Simulation summary

Formula; Case; Functional; Remark; Result
wurtzite GaN; Ga vacancy neighboring a N vacancy (V(Ga)–V(N)), charge +3, spin 3/2, about Cs symmetry, nucleus: Ga with 4 N at 1.93 to 1.94 Å, 1.93 Å from the atom with the most spin; DFT-HSE06; "a state with opposed spins is lower; the ground state is unsure; the isotropic part lacks core polarization"; "⁶⁹Ga isotropic hyperfine coupling -38.4 MHz; axial hyperfine coupling constant b of ⁶⁹Ga (with A∥ = a + 2b) -0.39 MHz"
BH2OC(CF3)(CHC(CF3)(O)) on the (211) surface of iridium; -; optB88-vdW//rev-vdW-DF2; "the same calculation in rev-vdW-DF2 missed its lab check on binding energies; a bond is so stretched that an adsorbate may be little more than its pieces; some starts fell apart, so it may be short-lived"; "ΔG_ads (harmonic approximation, 200 °C, 10 Pa) -1.40 eV; ΔG_ads (harmonic approximation, 300 °C, 10 Pa) -1.11 eV; ΔG_ads (harmonic approximation, 400 °C, 10 Pa) -0.82 eV"
amorphous In-Ga-O with In:Ga = 3:1; "O atom (neighbours Ga at 1.91 Å (which has 5 O), In at 2.15 Å (5 O), In at 2.20 Å (5 O), In at 2.51 Å (6 O); 2.63 Å from the defect) at an O vacancy (charge +1; the missing O was bonded to 3 In and 1 Ga; nearest metals In at 2.1 Å, In at 2.1 Å, Ga at 2.4 Å, In at 2.6 Å and In at 3.6 Å)"; DFT-r2SCAN; "a learned potential made the glass; it may ionize in a larger cell; this form is never the stable one in HSE06"; "atomic s spin population ρ_s in the PAW sphere 0.005 electrons; p spin population ρ_p inside the atom's PAW sphere 0.038 electrons"
Si3N4 capped with SiO2; "N atom (bonded to 3 Si at 1.71 to 1.77 Å; 1.7 Å from the defect's centre; 5.0 Å into the amorphous Si3N4 from the interface) at a Si dangling bond (backed by three N) (charge +1; 6.4 Å into the amorphous Si3N4 from the interface) in a stack"; DFT-HSE06; one small model of the interface; IAO atomic charge of nitrogen in the electronic ground state -1.10 e
am-In2O3; "In atom (neighbours O at 2.12, 2.18, 2.21 and 2.21 Å; H at 1.80 Å; nearest metal In at 3.26 Å; 1.8 Å from the defect) at an O vacancy holding one H (charge 0; as H on metal; the missing O was bonded to 3 In; nearest metals In at 2.1 Å, In at 2.5 Å, In at 2.5 Å, In at 3.3 Å and In at 3.6 Å)"; HSE06 on r²SCAN geometries; "not checked against measurements; a learned potential made the glass; it may ionize in a larger cell; this method's Ga and In couplings were 30 to 70% too small in two measured radicals; the isotropic part lacks core polarization; this form is never the stable one in HSE06"; "Fermi contact term for ¹¹⁵In 426 MHz; ¹¹⁵In A-tensor principal value (smallest by absolute value) 409 MHz; intermediate-magnitude principal value of the ¹¹⁵In hyperfine tensor 409 MHz; largest-magnitude principal value of the ¹¹⁵In hyperfine tensor 459 MHz"
gaseous MgEtCl; name: chloro(ethyl)magnesium; ωB97X-D3(BJ); -; vibrational zero-point energy 1.782 eV
an isolated pair of neutral K and Kr atoms; lowest electronic state found, positive if the Kr end is positive; scalar-relativistic r²SCAN; -; "μ at 1.2 Å separation 0.63 D; μ at 1.3 Å separation 0.21 D; μ at 1.4 Å separation -0.63 D; μ at 1.5 Å separation -1.07 D; μ at 1.6 Å separation -0.91 D; μ at 1.8 Å separation -0.16 D"
bare Cr2O3(01-12); reaction Cr* + Al(CH3)3(g) → [1 Al in Cr's place]* + Cr(CH3)3(g) at a top Cr atom (originally bonded to 5 O), 1.32 nm² cell; ωB97M-V//r²SCAN+rVV10; not checked against measurements; conversion-step reaction energy (negative = exothermic) 0.37 eV